Task: estimate the transition-state theory on RPBE with r2SCAN+rVV10's prefactor result for a single cobalt adatom on Al(111) whose surface layer is a quarter Pd (remark: not checked against measurements; the adatom is metastable, as it's lower once it enters or rearranges the surface; functionals disagree on its spin; the added element's arrangement is assumed).
Answer: exchange frequency per pathway with a surface atom at 25 °C 2500 s⁻¹, exchange frequency per pathway with a surface atom at 100 °C 190000 s⁻¹, exchange frequency per pathway with a surface atom at 250 °C 2.7e+07 s⁻¹ and exchange frequency per pathway with a surface atom at 400 °C 4.3e+08 s⁻¹

Task: estimate the transition-state theory on RPBE with PBEsol's prefactor result for one adsorbed Ta atom on an Rh(110) substrate (remark: the same calculation in r2SCAN+rVV10 missed its lab check on barriers; the adatom is metastable, as it's lower once it enters or rearranges the surface; the prefactor is assumed, and may be tenfold off).
Answer: exchange frequency per pathway with a surface atom at 25 °C 1.3e+07 s⁻¹, exchange frequency per pathway with a surface atom at 100 °C 1.4e+08 s⁻¹, exchange frequency per pathway with a surface atom at 250 °C 2e+09 s⁻¹ and exchange frequency per pathway with a surface atom at 400 °C 8.8e+09 s⁻¹

Q: What does transition-state theory on r2SCAN+rVV10 give for a single Ir adatom on Cu(110) under 3% of biaxial compression (remark: not checked against measurements; the adatom is metastable, as it's lower once it enters or rearranges the surface; the adatom is partly embedded, or the surface buckles under it; the prefactor is assumed, and may be tenfold off)?
A: The exchange frequency per pathway with a surface atom at 25 °C is 5e+10 s⁻¹ and the exchange frequency per pathway with a surface atom at 100 °C is 1.2e+11 s⁻¹.

Q: What does transition-state theory on r2SCAN+rVV10 give for a single ruthenium adatom on one pseudomorphic layer of Ru on Ta(110) (remark: not checked against measurements; the adatom is partly embedded, or the surface buckles under it; the slab's magnetism may be an artefact; the clean slab's structure differs between functionals; the added element's arrangement is assumed; the prefactor is assumed, and may be tenfold off)?
A: The exchange frequency per pathway with a surface atom at 25 °C is 20000 s⁻¹, the exchange frequency per pathway with a surface atom at 100 °C is 1.3e+06 s⁻¹, the exchange frequency per pathway with a surface atom at 250 °C is 1.6e+08 s⁻¹ and the exchange frequency per pathway with a surface atom at 400 °C is 2.4e+09 s⁻¹.

Task: estimate the transition-state theory on RPBE with r2SCAN+rVV10's prefactor result for one adsorbed In atom on an Au(111) substrate (remark: the same calculation in r2SCAN+rVV10 missed its lab check on barriers; the prefactor is assumed, and may be tenfold off).
Answer: exchange frequency per pathway with a surface atom at 25 °C 40000 s⁻¹, exchange frequency per pathway with a surface atom at 100 °C 1.2e+06 s⁻¹, exchange frequency per pathway with a surface atom at 250 °C 6.2e+07 s⁻¹ and exchange frequency per pathway with a surface atom at 400 °C 5.4e+08 s⁻¹

Q: What does transition-state theory on r2SCAN+rVV10 with PBEsol's prefactor give for one adsorbed Sn atom on an Mo(100) substrate (remark: this method missed its lab check on barriers; the slab's magnetism may be an artefact; the prefactor is assumed, and may be tenfold off)?
A: The exchange frequency per pathway with a surface atom at 25 °C is 1.2e-15 s⁻¹, the exchange frequency per pathway with a surface atom at 100 °C is 3.7e-10 s⁻¹, the exchange frequency per pathway with a surface atom at 250 °C is 0.00069 s⁻¹ and the exchange frequency per pathway with a surface atom at 400 °C is 2.1 s⁻¹.